Calculated properties

all-amorphous ZrO₂-on-Al₂O₃ stack, interstitial H (charge -1; 4.0 Å into the amorphous ZrO2 from the interface; nearest its centre are H at 0.0 Å, Zr at 2.1 Å and Zr at 2.2 Å) in a stack by PBEsol on HSE06 geometries (remark: atoms' shifts narrowly missed their lab check; one small model of the interface; includes a wider rearrangement of the stack) -> initial-state Zr 3d binding-energy shift caused by the defect (one atom 3.3 Å from the defect's centre) -0.23 eV, initial-state Zr 3d binding-energy shift caused by the defect (one atom 3.4 Å from the defect's centre) -0.05 eV, initial-state Zr 3d binding-energy shift caused by the defect (one atom 3.5 Å from the defect's centre) -0.22 eV